Calculations on the reaction Ru(CH3)Cp(CO)2* → Ru(CH2)Cp(CO)2* + H* on Ru(0001) precovered with 7.5 CO per nm² (simulation cell of 1.59 nm² in the surface plane) with harmonic transition-state theory on r2SCAN+rVV10//rev-vdW-DF2 (remark: the same calculation in rev-vdW-DF2 missed its lab check on clean surfaces' barriers; may be too fast, as any rise to the separated fragments isn't counted) yield a base-10 logarithm of the forward reaction rate constant in s⁻¹ at 200 °C of 9.8, a base-10 logarithm of the forward reaction rate constant in s⁻¹ at 300 °C of 10.3, a base-10 logarithm of the forward reaction rate constant in s⁻¹ at 400 °C of 10.6 and a log10 of the reactive sticking probability at 300 °C, assuming no blocking by the layer of 0.0.

Calculations on the reaction Rh(CH2CHCH2)(CO)2* → Rh(CH2CHCH2)(CO)* + CO* on Si-terminated MnP-type RhSi(011) (axes b < a < c) precovered with 12.6 Si per nm² (1.58 nm² cell) with harmonic transition-state theory on RPBE//rev-vdW-DF2 (remark: an adsorbed state may be short-lived; the barrier may be too high, as the path starts above the reactants' lowest state; the search may have missed a lower arrangement of the layer; may be too fast, as any rise to the separated fragments isn't counted) yield a base-10 logarithm of the forward reaction rate constant in s⁻¹ at 200 °C of -0.5, a base-10 logarithm of the forward reaction rate constant in s⁻¹ at 300 °C of 1.7 and a base-10 logarithm of the forward reaction rate constant in s⁻¹ at 400 °C of 3.2.

With harmonic transition-state theory on optB88-vdW//rev-vdW-DF2, we obtain for the reaction Ir(EtCp)(CO)2* → Ir(CO)2* + (EtCp)* on Ir(111) (remark: the same calculation in rev-vdW-DF2 missed its lab check on barriers; an adsorbate's ring lies on the surface, and has nearly left its metal) a base-10 logarithm of the forward reaction rate constant in s⁻¹ at 200 °C of 8.7, a base-10 logarithm of the forward reaction rate constant in s⁻¹ at 300 °C of 9.5 and a base-10 logarithm of the forward reaction rate constant in s⁻¹ at 400 °C of 10.0.

With harmonic transition-state theory on optB88-vdW//rev-vdW-DF2, we obtain for the elementary step SiH3SiHSiH3* + * → SiH3SiH* + SiH3* on Si-terminated Mo5Si3(110) (remark: the same calculation in rev-vdW-DF2 missed its lab check on barriers) a base-10 logarithm of the forward reaction rate constant in s⁻¹ at 200 °C of 8.4, a base-10 logarithm of the forward reaction rate constant in s⁻¹ at 300 °C of 9.1, a base-10 logarithm of the forward reaction rate constant in s⁻¹ at 400 °C of 9.7 and a log10 of the reverse rate constant in s⁻¹ at 300 °C, per site at unit coverages of 1.9.

With harmonic transition-state theory on rev-vdW-DF2, we obtain for the elementary step Al(C2H5)Cl* + * → AlCl* + C2H5* on Al-terminated Ni2Al3(10-11) (remark: this method missed its lab check on barriers; the barrier may be too low, as DFT didn't follow the whole path) a base-10 logarithm of the forward reaction rate constant in s⁻¹ at 200 °C of 8.6, a base-10 logarithm of the forward reaction rate constant in s⁻¹ at 300 °C of 9.3, a base-10 logarithm of the forward reaction rate constant in s⁻¹ at 400 °C of 9.7 and a log10 of the reverse rate constant in s⁻¹ at 300 °C, per site at unit coverages of 5.4.

Calculations on the reaction NiCp(NO)* → Ni(Cp)* + NO* on Al/Ni-terminated NiAl(110) precovered with 2.1 CH3CH(CH2)CH3 per nm² (simulation cell of 0.94 nm² in the surface plane) with harmonic transition-state theory on optB88-vdW//rev-vdW-DF2 (remark: the same calculation in rev-vdW-DF2 missed its lab check on clean surfaces' barriers; may be too fast, as any rise to the separated fragments isn't counted) yield a base-10 logarithm of the forward reaction rate constant in s⁻¹ at 200 °C of 5.0, a base-10 logarithm of the forward reaction rate constant in s⁻¹ at 300 °C of 6.4, a base-10 logarithm of the forward reaction rate constant in s⁻¹ at 400 °C of 7.4 and a log10 of the reactive sticking probability at 300 °C, assuming no blocking by the layer of 0.0.

With harmonic transition-state theory on rev-vdW-DF2, we obtain for the CH3CHCH2N(CH3)CH3* → CH3CHCHN(CH3)CH3* + H* step on a θ-CuAl2(101) slab with mixed Al/Cu termination (remark: this method missed its lab check on barriers) a base-10 logarithm of the forward reaction rate constant in s⁻¹ at 200 °C of 4.2, a base-10 logarithm of the forward reaction rate constant in s⁻¹ at 300 °C of 6.0, a base-10 logarithm of the forward reaction rate constant in s⁻¹ at 400 °C of 7.3 and a log10 of the reverse rate constant in s⁻¹ at 300 °C, per site at unit coverages of 7.4.

Calculations on the surface reaction Co(CH2CHCH2)(CO)3* + H* ⟶ Co(CO)3* + CH3CHCH2* on the Co/Si-terminated CoSi2(110) slab with harmonic transition-state theory on rev-vdW-DF2 (remark: this method missed its lab check on barriers; an adsorbed state has a lower form, perhaps behind a barrier; the path may rise further; only an estimate, as no saddle converged) yield a log10 of the forward rate constant in site⁻¹ s⁻¹ at 200 °C and unit coverages of 8.8, a log10 of the forward rate constant in site⁻¹ s⁻¹ at 300 °C and unit coverages of 9.3 and a log10 of the forward rate constant in site⁻¹ s⁻¹ at 400 °C and unit coverages of 9.7.

With harmonic transition-state theory on rev-vdW-DF2, we obtain for the reaction Al(dmap)I2* → Al(dmap)I* + I* on Al/Cu-terminated η2-CuAl(001) (axes b < c < a) (dmap: 1-dimethylamino-2-propoxide) (remark: this method missed its lab check on barriers) a base-10 logarithm of the forward reaction rate constant in s⁻¹ at 200 °C of 9.9, a base-10 logarithm of the forward reaction rate constant in s⁻¹ at 300 °C of 10.4, a base-10 logarithm of the forward reaction rate constant in s⁻¹ at 400 °C of 10.7, a log10 of the reverse rate constant in s⁻¹ at 300 °C, per site at unit coverages of 7.5 and a reactive sticking coefficient at 300 °C (log10) of 0.0.

With harmonic transition-state theory on r2SCAN+rVV10//rev-vdW-DF2, we obtain for the formation of Mo(PF3)2* and PF3* from Mo(PF3)3* on (10-11)-oriented hexagonal MoSi2 with a terminating Si layer (remark: the same calculation in rev-vdW-DF2 missed its lab check on barriers) a base-10 logarithm of the forward reaction rate constant in s⁻¹ at 200 °C of -5.7, a base-10 logarithm of the forward reaction rate constant in s⁻¹ at 300 °C of -2.3, a base-10 logarithm of the forward reaction rate constant in s⁻¹ at 400 °C of 0.1 and a log10 of the reverse rate constant in s⁻¹ at 300 °C, per site at unit coverages of 0.3.

With harmonic transition-state theory on RPBE//rev-vdW-DF2, we obtain for SiH3Cl* → SiH2Cl* + H* on tetragonal WSi2(112), Si-terminated, 4.0 N(CH3)2 nm⁻² precoverage (simulation cell of 1.24 nm² in the surface plane) (remark: the reactant is unbound in this method, so this means little) a base-10 logarithm of the forward reaction rate constant in s⁻¹ at 200 °C of -1.5, a base-10 logarithm of the forward reaction rate constant in s⁻¹ at 300 °C of 0.7 and a base-10 logarithm of the forward reaction rate constant in s⁻¹ at 400 °C of 2.3.

Calculations on SiClOCH3(ads) → SiOCH3(ads) + Cl(ads) on HfSi(210) (Si termination, b < c < a setting) with harmonic transition-state theory on rev-vdW-DF2 (remark: this method missed its lab check on barriers) yield a base-10 logarithm of the forward reaction rate constant in s⁻¹ at 200 °C of 12.2, a base-10 logarithm of the forward reaction rate constant in s⁻¹ at 300 °C of 12.3, a base-10 logarithm of the forward reaction rate constant in s⁻¹ at 400 °C of 12.4 and a log10 of the reverse rate constant in s⁻¹ at 300 °C, per site at unit coverages of 10.2.

Calculations on the dissociation of Mo(acac)3* into Mo(acac)2* and acac* on Mo(110) with 9.1 preadsorbed O atoms per nm² (1.75 nm² cell, acac: acetylacetonate) with harmonic transition-state theory on r2SCAN+rVV10//rev-vdW-DF2 (remark: the same calculation in rev-vdW-DF2 missed its lab check on clean surfaces' barriers; a lower path may have been missed; may be too fast, as any rise to the separated fragments isn't counted) yield a base-10 logarithm of the forward reaction rate constant in s⁻¹ at 200 °C of 10.8, a base-10 logarithm of the forward reaction rate constant in s⁻¹ at 300 °C of 11.2, a base-10 logarithm of the forward reaction rate constant in s⁻¹ at 400 °C of 11.4 and a log10 of the reactive sticking probability at 300 °C, assuming no blocking by the layer of 0.0.

With harmonic transition-state theory on r2SCAN+rVV10//rev-vdW-DF2, we obtain for the reaction SiH2I2* → SiH2I* + I* on Si-terminated IrSi(011) (axes b < a < c) precovered with 4.4 PF3 per nm² (simulation cell of 1.57 nm² in the surface plane) (remark: the same calculation in rev-vdW-DF2 missed its lab check on clean surfaces' barriers) a base-10 logarithm of the forward reaction rate constant in s⁻¹ at 200 °C of -0.7, a base-10 logarithm of the forward reaction rate constant in s⁻¹ at 300 °C of 1.4, a base-10 logarithm of the forward reaction rate constant in s⁻¹ at 400 °C of 2.9 and a log10 of the reactive sticking probability at 300 °C, assuming no blocking by the layer of -12.2.

Calculations on *SiF2N(CH3)2 decomposition to *N(CH3)2 + *SiF2 over the Si-terminated (021) facet of ZrSi2 (lattice constants c < a < b) with harmonic transition-state theory on RPBE//rev-vdW-DF2 yield a base-10 logarithm of the forward reaction rate constant in s⁻¹ at 200 °C of 3.7, a base-10 logarithm of the forward reaction rate constant in s⁻¹ at 300 °C of 5.2, a base-10 logarithm of the forward reaction rate constant in s⁻¹ at 400 °C of 6.3 and a log10 of the reverse rate constant in s⁻¹ at 300 °C, per site at unit coverages of 3.8.

Calculations on the reaction Ni(CH3NC(CH3)NCH2)* → Ni* + CH3NC(CH3)NCH2* on Ni/Si-terminated NiSi(010) (axes b < a < c) with harmonic transition-state theory on rev-vdW-DF2 (remark: this method missed its lab check on barriers; the barrier may be far too high, as the top wasn't joined to the reactant; no saddle, as the path falls straight to the products) yield a base-10 logarithm of the forward reaction rate constant in s⁻¹ at 200 °C of 7.8, a base-10 logarithm of the forward reaction rate constant in s⁻¹ at 300 °C of 8.5, a base-10 logarithm of the forward reaction rate constant in s⁻¹ at 400 °C of 9.0 and a log10 of the reverse rate constant in s⁻¹ at 300 °C, per site at unit coverages of 8.5.